First-principles data

r²SCAN run on orthorhombic Nb6Mn5Ru [Immm] finished: N(E) within ~0.4 eV of E_F = 0.430 states/eV per atom, G_VRH = 103.9 GPa, isotropic Young's modulus in the Voigt–Reuss–Hill (VRH) scheme = 271.8 GPa, Hill-averaged Poisson ratio = 0.307, longitudinal wave velocity of the polycrystalline aggregate = 6.477 km/s, polycrystalline shear wave velocity = 3.415 km/s
MVS run on tetragonal ZrRuAu2 [P4/mmm], neutral Zr-on-Ru antisite (Zr_{Ru}), 32-atom supercell (remark: doubtful) finished: N(E) within ~0.4 eV of E_F = 0.401 states/eV per atom
r²SCAN run on orthorhombic La2Ni2Au [Cmmm], (110) face, 11.3-Å-thick slab finished: nearest-neighbor distance averaged over all atoms = 2.608 Å, film thickness measured between the outermost atomic centers = 10.04 Å, minimum distance between any two atoms = 2.392 Å
r2SCAN+SOC run on Ca8Rh [Fm-3m], (111) surface, 12.7 Å film finished: work function φ = 2.85 eV
r²SCAN run on A15 Mo3Ir, Zn-for-Mo substitution (Zn_{Mo}), site fraction 1/24 finished: energy of substitution = 0.28 eV
HSE run on Sr2CaIn2As4 [C2/m], (010) surface, 8.5 Å film finished: theoretical band-gap energy = 0.34 eV
r²SCAN run on SrAl4O7 [C2/c], Se substituting for Al (site 1 of 2), 1 in 8 finished: theoretical energy gap between occupied and unoccupied states = 1.067 eV
HSE run on ScAuAg [P4/mmm], (110) surface, 5.0 Å film (remark: doubtful: it includes the strain energy of another functional's geometry) finished: γ_surf = 1.14 J/m²
MS-B86bl run on tetragonal La2Ni4AlP3 [P-4m2], Hg-for-Al substitution (Hg_{Al}), site fraction 1/4 finished: N(E) within ~0.4 eV of E_F = 0.557 states/eV per atom
DD-r2SCANH run on monoclinic TiS3 [P21/m], Be-for-S substitution (Be_{S}) (site 3 of 3), site fraction 1/24 (remark: doubtful: the moment doesn't fit the electron count, so bands are partly filled on this k-mesh) finished: theoretical energy gap between occupied and unoccupied states = 0.000 eV, total magnetization of the cell = 1 Bohr magnetons, maximum atom-resolved spin moment = 0.355 Bohr magnetons
r²SCAN run on tetragonal TaNb7 [I4/mmm], neutral missing Ta atom (v_{Ta}), in the tantalum-rich limit, using a cell of 32 atoms finished: E_form = 2.94 eV
PET-MAD-S 1.6 (machine-learned potential) run on triclinic Ag2ZnAsSe3S [P1] finished: formation energy per atom = -0.25 eV atom⁻¹
r²SCAN run on trigonal PdNi3GeSi [P3m1], Zn-for-Pd substitution (Zn_{Pd}), site fraction 1/6 finished: N(E) within ~0.4 eV of E_F = 0.460 states/eV per atom
HSE run on tetragonal LaIr2B2C [I4/mmm], (100) face, 3.8-Å-thick slab finished: work function φ = 4.05 eV
r²SCAN run on rhombohedral AlBN2 [R3m], neutral missing Al atom (v_{Al}), 64-atom supercell finished: total magnetization of the cell = 2.999 Bohr magnetons, maximum atom-resolved spin moment = 0.615 Bohr magnetons
TASK run on W2SeTe3 [P2/m], sheet, 4 layers finished: electron affinity χ = 3.18 eV
WC run on CrRu3 [P63/mmc], (0001) surface, 8.4 Å film finished: N(E) within ~0.2 eV of E_F = 1.083 states/eV per atom
HSEsol+SOC run on tetragonal MgTaRh2 [P4/mmm], (110) face, 8.6-Å-thick slab finished: work function φ = 4.61 eV
PET-OMat-S (machine-learned potential) run on InB5N4As2 [Cm], neutral B vacancy (site 1 of 5), 36-atom cell, from the pure elements finished: E_form = 0.60 eV
PET-OMat-S (machine-learned potential) run on tetragonal Ag8Sb [I4/mmm] finished: formation energy per atom = 0.01 eV atom⁻¹
AM05 run on monoclinic MnRu3Ga2 [P2/m] finished: magnetization M = 0.42 μB/atom
r²SCAN run on M-type GdTaO4, (010) face, 16.5-Å-thick slab finished: electron affinity χ = 3.40 eV
GGA-PBEsol run on cubic Ba4CaTa3O12 [Im-3m], C-for-O substitution (C_{O}) (next to 1 Ta), 4.17% C substitution finished: N(E) within ~0.4 eV of E_F = 0.022 states/eV per atom
r²SCAN run on orthorhombic Ti5TaAl6 [Cmmm], neutral Al-on-Ti antisite (Al_{Ti}) (next to 8 Al, 1 Ta and 3 Ti), 36-atom supercell finished: N(E) within ~0.4 eV of E_F = 0.671 states/eV per atom
r²SCAN run on monoclinic VAu5 [P2/m] finished: incompressibility = 145 GPa
r²SCAN run on orthorhombic Ta3B4 [Immm], Pd-for-Ta substitution (Pd_{Ta}) (7-fold site), site fraction 1/15 finished: energy of substitution = 2.51 eV
HSE run on YbPdBi [F-43m] finished: theoretical band-gap energy = 0.00 eV
r²SCAN run on orthorhombic Ti2TaNbO8 [Immm] finished: atomic volume = 11.2 A^3/atom
HSE run on tetragonal Ba2RuN2 [I4/mmm], neutral Ba self-interstitial (Ba_{i}), 25-atom supercell finished: theoretical largest eigenvalue gap in the neighborhood of the Fermi level = 0.315 eV, theoretical energy gap between occupied and unoccupied states = 0.000 eV
r²SCAN run on tetragonal ZrTi2C3 [I4/mmm] finished: N(E) within ~0.4 eV of E_F = 0.139 states/eV per atom
HSE run on InCdTiCl6 [P312], neutral In interstitial, 27-atom cell, from the pure elements (remark: doubtful: it includes the strain energy of another functional's geometry) finished: E_form = 1.26 eV
PET-OMAD-S (machine-learned potential) run on rhombohedral PtAu8Ag6 [R-3] finished: incompressibility = 144 GPa